Crystal & Symmetry & Method & Result \\
\hline
rhombohedral Ti$_{3}$Ru$_{4}$Si & R-3m, no. 166 & r2SCAN meta-GGA & absorption cross section per particle volume (C$_{abs}$/V) for a small sphere immersed in water, 400 to 700 nm 5.9 μm²/μm³; absorption cross section per particle volume (C$_{abs}$/V) for a small sphere immersed in water, 700 to 1350 nm 0.95 μm²/μm³ \\
monoclinic Hg$_{3}$VS$_{2}$F$_{6}$ & C2/m, no. 12 & HSE06 hybrid DFT & theoretical E$_{g}$ 3.06 eV \\